trigonal Cs1 H1 Na1 P1 (P3m1, #156) by PBEsol+D4 → ε(0) 10
tetragonal Al1 Cu1 Se4 Si1 (I-4, #82) by DFT-PBEsol → ε(0) 11
tetragonal Bi1 Li1 O1 Se1 (P4/nmm, #129), -0.75% (001) biaxial strain by r2SCAN+D3(BJ) → ε(0) 66
CaRuCdH6 (Cm) by DFT-r2SCAN → ε(0) 21
trigonal SrZn2N2 (strontium zinc nitride) (P-3m1, #164) by DFT-PBEsol (remark: doubtful) → ε(0) 25
Na2Be2SbAs (P-6m2), 1 + 1 superlattice by r2SCAN+D3(BJ) → ε(0) 12
trigonal As1 Bi1 O6 Sr1 (P312, #149) by DFT-r2SCAN → ε(0) 11
LiTaIrAl (F-43m), at 12 GPa by DFT-PBEsol (remark: doubtful) → ε(0) 31
Ca4SOF4 (C2/m) by DFT-r2SCAN → ε(0) 25
monoclinic Ba2 Bi2 O2 S3 (C2/m, #12) by DFT-PBEsol → ε(0) 41
monoclinic Li2 P1 Rb1 S1 Se3 (Cm, #8) by r2SCAN+D4 → ε(0) 7
chalcopyrite ZnSiAs2 (I-42d), at 0.5 GPa by DFT-r2SCAN → ε(0) 13